Simulation summary

Within transition-state theory on optB88-vdW//r2SCAN+rVV10, tricarbonyl(cycloheptatriene)molybdenum adsorbed on a full inhibitor layer of bis(dimethylamino)dimethylsilane (bound by SiMe2(NMe2)2 + H* → SiC4H12N* + C2H7N; 2.1 per nm²), less one molecule per cell, on amorphous SiO2 surface bearing 4.1 OH groups per nm² (slab cell with a surface area of 1.45 nm²) (remark: not checked against measurements; one patch of a glass that a learned potential made; the reference layer relaxed to a lower form; the slab has a lower form; with estimated vibrations) is found to have an Arrhenius E_des for intact molecular desorption at 250 °C of 0.92 eV, a log10 of the first-order rate constant for molecular desorption in s⁻¹ at 150 °C of 6.9, a log10 of the first-order rate constant for molecular desorption in s⁻¹ at 250 °C of 9.0 and a log10 of the first-order rate constant for molecular desorption in s⁻¹ at 350 °C of 10.4.